Computed values

AM05 predicts that BaLaO (P4/nmm) has an atomic volume of 38 Å³ per atom.

r2SCAN gives Cd2GaAl (C2/m) an atomic volume of 20 Å³ per atom.

SevenNet-0 (machine-learned potential) predicts that Nb2AlC (R3m) has an atomic volume of 15 Å³ per atom.

MACE-MPA-0 (machine-learned potential) gives Nd3SrN (Pm-3m) an atomic volume of 29 Å³ per atom.